reaction TiCl4(gas) + 4 SiH2Cl2(gas) ⟶ TiSi2(solid) + 2 SiCl2(gas) + 8 HCl(gas) | rev-vdW-DF2 (remark: this method missed its lab check, putting depositions too far uphill) | ΔEel for the reaction 8.68 eV | Gibbs free energy of reaction at 200 °C and 1 bar partial pressure of each gas 5.36 eV | Gibbs free energy of reaction at 300 °C and 1 bar partial pressure of each gas 4.71 eV | Gibbs free energy of reaction at 400 °C and 1 bar partial pressure of each gas 4.06 eV
Sc-doped polar orthorhombic Hf0.5Zr0.5O2 (Pca2₁) with Sc on 6.25% of cation sites and charge-compensating vacancies on 1.56% of O sites, (001)-oriented film at +2% biaxial strain, single Hf15Zr15Sc2O63 special quasirandom structure | r2SCAN+rVV10 | Sc effective coordination number 6.0 | mean Sc bond length 2.147 Å | Hf effective coordination number 6.6 | mean Hf bond length 2.141 Å | Zr effective coordination number 6.5 | mean Zr bond length 2.153 Å
P segregated to the coincidence interface between Mo(110) and Ru(0001), solute coverage 1 atom per 1.05 nm², 15:16 coincidence cell, 24.7° rotation, Ru strained 3% and 0.9% | PBEsol (remark: the same calculation in r2SCAN missed its lab check; an idealized interface, with no sites tried inside the Ru) | change in Griffith work of interfacial separation per solute atom (Rice-Wang, negative if embrittling), solute on the molybdenum fracture surface -1.03 eV
GaN (wurtzite), Ca content 8.33% and Sn content 8.33% of cation sites, zero pressure, one Ga40Ca4Sn4N48 SQS | PBEsol (remark: not checked against measurements) | clamped static relative permittivity perpendicular to the c axis 11.00 | static relative permittivity εr along c at constant strain 12.65
single In atom on free-standing ML 1H-MoSe2 with one empty Se column | rev-vdW-DF2 on r2SCAN+rVV10 geometries (remark: the same calculation in r2SCAN+rVV10 missed its lab check; the top is a crossing of two electronic states) | transition-state energy for penetration relative to the free atom 0.41 eV | relative energy of the pass-through transition state (zero: adatom on pristine sheet) 1.48 eV
CH2C(CH2)N adsorbed on the (10-12) facet of TaSi2 with Si as the terminating layer | rev-vdW-DF2 (remark: this method missed its lab check) | formation energy referenced to gas-phase CH4, NH3 and H2 2.46 eV
gas-phase reaction e + YCl3(NH3) → NH3⁺ + YCl3 + 2e | r2SCAN-D4//ωB97X-D3(BJ) (remark: not checked against measurements) | thermochemical threshold at 0 K 11.39 eV
bare NiAl(110), C atom (bonded to 2 H, O and C; one of 4 alike) of intact adsorbed Si(OEt)4, coverage 1.08 per nm² | r2SCAN ΔSCF on r2SCAN+rVV10 geometries (remark: not checked against measurements; partly dissociated, with a bond stretched by over 18%) | initial-state part of the C 1s shift (relative to C bonded to 2 H, O and C in gaseous Si(OEt)4, after adding the adsorbate-free surface's work function) 1.32 eV
Mg/V co-doped zinc-blende AlN (33.3% Mg and 16.7% V, as fractions of cation sites), zero pressure, one Al24Mg16V8N48 SQS | HSE06 on r2SCAN+rVV10 geometries (remark: this method missed its lab check) | computed bandgap energy (counting any defect levels) 0.8 eV
Si(100)-(2×1), with one H on each dimer atom, S atom (in F4S, which has no bond to the surface; bonded to 4 F) of reacted SF6 (split into F4S (with no bond to the surface) and 2 × F (on Si)), coverage 0.85 per nm² | r2SCAN+rVV10 (remark: other products may be lower) | shortest S–F bond length 1.56 Å | maximum bond distance r_max(S–F) 1.68 Å | vertical position with respect to the top non-H surface atom prior to adsorption 3.0 Å
gas-phase EI fragmentation InH2 + e⁻ → [InH]⁺ + H + 2e⁻ | r2SCAN-D4//ωB97X-D3(BJ) (remark: not checked against measurements) | thermochemical threshold at 0 K 9.44 eV
monoclinic ZrO2 (space group P21/c) with 6.25% Si on the cation sublattice, the dopants stacked plane by plane in adjacent cation planes perpendicular to the c axis of the polar phase, relaxed lattice, Zr30Si2O64 simulation cell | r2SCAN+rVV10 (remark: the monoclinic phase is strongly distorted) | Si effective coordination number 4.0 | mean Si bond length 1.665 Å | Zr effective coordination number 6.4 | mean Zr bond length 2.130 Å | O effective coordination number 3.1 | mean O bond length 2.078 Å
oxygen interstitial (O_i) in amorphous In-Ga oxide with In:Ga = 3:1, where, in charge state 0, a peroxide bond joins an O with 2.09 and 2.23 Å bonds to In and an O with 2.20 and 2.22 Å bonds to In, EF at the conduction band bottom, referenced to half the energy of O2 | HISS (remark: a learned potential made the glass; not checked against measurements, and a related check on crystals missed; a single hole may be bound too weakly; one site in one model) | formation energy in charge state -1 0.29 eV
the reaction MoCl5* → MoCl4* + Cl* on Mo(110) precovered with 10.7 O per nm², 1.12 nm² cell | harmonic transition-state theory on RPBE//rev-vdW-DF2 (remark: the layer rearranges into a higher form than its reference, and a lower one may exist; it may split as it lands; the layer has a lower arrangement that the search missed; further bonds break past the saddle) | log10(k1/s⁻¹), forward step, T = 200 °C 6.1 | log10(k1/s⁻¹), forward step, T = 300 °C 7.3 | log10(k1/s⁻¹), forward step, T = 400 °C 8.2
dissociative attachment process e + WSF4 → F + WSF3⁻ in the gas phase | r2SCAN-D4//ωB97X-D3(BJ) (remark: not checked against measurements) | thermochemical threshold at 0 K 3.55 eV
amorphous HfO2 with 6.7×10¹⁴ OH/cm², reaction O-H* + HfCp(NMe2)3 → O-Hf(C5H5)(NMe2)2* + HNMe2 (HfCp(NMe2)3 = (cyclopentadienyl)tris(dimethylamido)hafnium) at a full inhibitor layer of pyrrole (bound by pyrrole + OH* → C4H4N* + H2O; 3.3 per nm²), 1.19 nm² slab cell, gas phase at 10 Pa | transition-state theory on rev-vdW-DF2//r2SCAN+rVV10 (remark: not checked against measurements; a surface atom is drawn up, over an unknown barrier; one patch of a glass that a learned potential made; other bonds change too; with estimated vibrations) | log10 of the net rate per site in s⁻¹ at 150 °C, ignoring competing reactions -15.4 | log10 of the net rate per site in s⁻¹ at 250 °C, ignoring competing reactions -13.8 | log10 of the net rate per site in s⁻¹ at 350 °C, ignoring competing reactions -12.8
a-InGaZnO4 cooled at a rate of 3 × 10¹² K/s, O atom (bonded to 2 In and 1 Zn; 1.79 Å from the defect) at interstitial H (charge +1; as a hydroxyl; nearest metals Ga at 2.3 Å, Ga at 2.6 Å, In at 2.8 Å, In at 3.1 Å and In at 3.1 Å) | HSE06 on r2SCAN geometries (remark: such values missed their lab check; a learned potential made the glass) | ¹⁷O QCC (C_Q) 2.91 MHz
overlayer of CH3O on the Si-terminated hexagonal MoSi2(10-11) surface, surface cell area 1.07 nm² | optB88-vdW//rev-vdW-DF2 (remark: not checked against measurements) | average formation energy per adsorbate at a coverage of 0.9 nm⁻², relative to gas-phase CH4, H2O and H2 -0.30 eV | average formation energy per adsorbate at a coverage of 1.9 nm⁻², relative to gas-phase CH4, H2O and H2 -0.25 eV | average formation energy per adsorbate at a coverage of 2.8 nm⁻², relative to gas-phase CH4, H2O and H2 -0.18 eV
gas-phase reaction LaMeCl2 → LaCl2 + Me | a collision-limit estimate on PBE0-D3(BJ) (remark: not checked against measurements) | upper-limit estimate of log10(k∞ / s⁻¹) at T = 200 °C -12.9 | upper-limit estimate of log10(k∞ / s⁻¹) at T = 300 °C -7.7 | upper-limit estimate of log10(k∞ / s⁻¹) at T = 400 °C -4.0
clean (110) facet of W, reaction Mo(C6H6)2 → Mo(C6H6)* + C6H6* at a full inhibitor layer of acetic acid (bound by AcOH → C2H3O2* + ½ H2; 7.4 per nm²), 1.48 nm² slab cell, gas phase at 10 Pa | transition-state theory on r2SCAN+rVV10 (remark: not checked against measurements; a surface atom is drawn up, over an unknown barrier; from a constrained structure, not a true saddle; includes a rearrangement of the surface; its electronic state is in doubt; the inhibitors move aside, over an unknown barrier; with estimated vibrations) | log10 of the prefactor of the reaction from the adsorbed state in s⁻¹ at 250 °C 11.0 | common logarithm of the forward reaction rate coefficient (per second, from the adsorbed state) at 250 °C -80.6
gas-phase dissociation MoMeF4⁺ → MoF4⁺ + CH3 | ωB97M-V//ωB97X-D3(BJ) (remark: not checked against measurements; a ground state's spin is unsure) | E_diss at 0 K 1.99 eV
GaN, magnesium substitutional on gallium paired with a vacant nitrogen site (Mg_Ga–Va_N), charge +1, spin 1/2, about Cs symmetry, nucleus: Mg with 3 N at 1.99 to 2.01 Å, part of the defect, 3.44 Å from the atom with the most spin | PBEsol on HSE06 geometries (remark: this charge is never the stable one; the isotropic part lacks core polarization) | ²⁵Mg isotropic hyperfine coupling constant -5.12 MHz | dipolar hyperfine constant b(²⁵Mg) with A∥ = a + 2b -1.26 MHz
isolated neutral Na–Mg diatomic system, energies in the center-of-mass system, classical scattering by the repulsive branch of the lowest state identified | scalar-relativistic ωB97M-V (remark: not checked against measurements) | diffusion cross-section Q⁽¹⁾ at E = 100 eV 2.31 Å² | diffusion cross-section Q⁽¹⁾ at E = 300 eV 1.26 Å² | diffusion cross-section Q⁽¹⁾ at E = 1000 eV 0.498 Å² | diffusion cross-section Q⁽¹⁾ at E = 3000 eV 0.199 Å²
adlayer of hfac on Ir(111), 1.61 nm² cell, hfac: hexafluoroacetylacetonate | RPBE//rev-vdW-DF2 (remark: not checked against measurements) | ΔEf per adsorbate at θ = 0.6 nm⁻² (ref. H2O(g), CH4(g), HF(g), H2(g)) 12.16 eV | ΔEf per adsorbate at θ = 1.9 nm⁻² (ref. H2O(g), CH4(g), HF(g), H2(g)) 11.94 eV | ΔEf per adsorbate at θ = 2.5 nm⁻² (ref. H2O(g), CH4(g), HF(g), H2(g)) 12.26 eV | ΔEf per adsorbate at θ = 3.1 nm⁻² (ref. H2O(g), CH4(g), HF(g), H2(g)) 12.91 eV
Sc-doped wurtzite AlN with Sc on 16.7% of cation sites, (0001) film under -2% biaxial strain, one quasirandom Al40Sc8N48 supercell, lowest of the unconstrained polarization-reversal paths found, 48 f.u. reversed | HSE06 on r2SCAN+rVV10 geometries | computed bandgap energy (at the transition state) 4.8 eV
gaseous trimethoxyphosphine (P(OMe)3), P atom (bonded to 3 O), molecule in isolation | HSE06 ΔSCF on r2SCAN+rVV10 geometries | vacuum-referenced P 2p3/2 core-level binding energy calibrated against one experimental peak 138.35 eV | P 2p3/2 BE shift from P with 3 bonded H neighbors in PH3 vapor 1.31 eV
the gas-phase dissociative electron attachment e⁻ + CrO2(OH) → CrO2⁻ + OH | r2SCAN-D4//ωB97X-D3(BJ) (remark: not checked against measurements; the double hybrid and the other functionals disagree) | thermochemical threshold at 0 K 1.87 eV
ionizing collision of an electron with a free OsO molecule yielding Os + O⁺ + 2e | B2GP-PLYP-D3(BJ)//ωB97X-D3(BJ) (remark: not checked against measurements; a ground state's spin is unsure; lacks the spin-orbit correction) | thermochemical threshold at 0 K 18.77 eV
a-SiOCN (11 at.% H, Si40O40N18C10H14 supercell), one HCl molecule, at one cell's bottleneck, in a ring of 9 Si, 2 C, 4 N and 3 O atoms, centred 1.8 Å from the nearest atom of the undisturbed glass, closest contact H to H 1.91 Å | r2SCAN+rVV10 (remark: the glass is a bond-switching model; for the intact gas, which may also react with the glass) | jump length across the barrier 4.5 Å | maximum net displacement of a glass atom in the jump over the barrier 1.6 Å | energy barrier for that single jump from its higher-energy side at coarser settings 0.23 eV | single-hop migration barrier from the deeper site (coarser settings) 1.37 eV
Σ99 (771)[1-10] symmetric tilt grain boundary in fcc Cu | PBEsol + Landauer transport (remark: the same calculation in r2SCAN missed its lab check; may depend on the cell's size) | resistance–area product (RA) 0.0812 fΩ m² | average probability of electron reflection 8.68 % | Landauer conductance divided by cross-sectional area 1.069 ×10¹⁵ S/m²
gas-phase dissociative ionization e⁻ + WCp(CO)2(NO) → W(CO)2(NO) + Cp⁺ + 2 e⁻ | r2SCAN-D4//ωB97X-D3(BJ) (remark: not checked against measurements) | thermochemical threshold at 0 K 13.67 eV
SiMe4 adsorbed on hydroxylated α-Al2O3(0001), with 15.3 bridging OH per nm², coverage 0.73 per nm², intact | ωB97M-V//r2SCAN+rVV10 (remark: not checked against measurements) | adsorption energy E_ads (negative = exothermic) -0.47 eV